First-principles data

We ran DFT (LDA) on tin(IV) oxide (Fd-3m) and found that its Hill shear modulus is 55.67 GPa, its polycrystalline Young's modulus (Hill) is 138.5 GPa, its elastic stiffness constant C11 is 140.2 GPa, its elastic stiffness constant C12 is 65.38 GPa, its elastic stiffness constant C44 is 72.70 GPa and its ν_H is 0.244. Experimentally, SnO2 (P42/mnm) has a shear modulus of 98 GPa (polycrystal, 293 K), a Young's modulus of 263 GPa (298 K) and a Poisson's ratio of 0.291 (polycrystal, 293 K).
When Ti3Ni3GeSi2 (P-62m) is calculated with MACE-MPA-0 (machine-learned potential), the Hill shear modulus is 71.46 GPa, the polycrystalline Young's modulus (Hill) is 184.9 GPa, the elastic stiffness constant C11 is 216.7 GPa, the elastic stiffness constant C12 is 87.52 GPa, the elastic stiffness constant C13 is 131.7 GPa and the elastic stiffness constant C33 is 218.3 GPa.
We ran MACE-MPA-0 (machine-learned potential) on In2GaNSb2 (P3m1) and found that its Hill shear modulus is 16.09 GPa, its polycrystalline Young's modulus (Hill) is 43.59 GPa, its elastic stiffness constant C11 is 73.24 GPa, its elastic stiffness constant C12 is 41.13 GPa, its elastic stiffness constant C13 is 34.33 GPa and its elastic stiffness constant C33 is 82.61 GPa.
We ran DFT-HSE06 on Ca3PClIBr (Pmmm) and found that its Hill shear modulus is 24.37 GPa, its polycrystalline Young's modulus (Hill) is 59.98 GPa, its ν_H is 0.231, its speed of sound (longitudinal, polycrystalline) is 4.725 km/s, its polycrystalline transverse sound velocity is 2.796 km/s and its Debye temperature (elastic) is 297.0 K.
When half-Heusler TiNiGe (F-43m) is calculated with DFT-PBEsol, the Hill shear modulus is 91.27 GPa, the polycrystalline Young's modulus (Hill) is 230.3 GPa, the elastic stiffness constant C11 is 266.1 GPa, the elastic stiffness constant C12 is 108.3 GPa, the elastic stiffness constant C44 is 100.6 GPa and the ν_H is 0.262.
We ran DFT-PBEsol on NiGeO3 (R-3) and found that its Hill shear modulus is 95.95 GPa, its polycrystalline Young's modulus (Hill) is 249.8 GPa, its elastic stiffness constant C11 is 371.6 GPa, its elastic stiffness constant C12 is 162.1 GPa, its elastic stiffness constant C13 is 133.3 GPa and its elastic stiffness constant C33 is 302.9 GPa.
We ran EAM (force field) on Ni2Cu4Al (R3m) and found that its Hill shear modulus is 38.70 GPa, its polycrystalline Young's modulus (Hill) is 102.6 GPa, its elastic stiffness constant C11 is 170.8 GPa, its elastic stiffness constant C12 is 71.89 GPa, its elastic stiffness constant C13 is 51.62 GPa and its elastic stiffness constant C33 is 191.0 GPa.
When CdZn4Se4Te (I-4m2) is calculated with Stillinger-Weber (force field), the Hill shear modulus is 30.34 GPa, the polycrystalline Young's modulus (Hill) is 79.13 GPa, the elastic stiffness constant C11 is 121.4 GPa, the elastic stiffness constant C12 is 39.05 GPa, the elastic stiffness constant C13 is 48.57 GPa and the elastic stiffness constant C33 is 93.25 GPa.